First-principles data

Compound; Symmetry; Functional; Result
In2AlSbAs2; P-3m1; HSE06; calculated bandgap 0.00 eV
rhombohedral Sc2MgSiO6; R-3; PBEsol; formation energy -3.18 eV/atom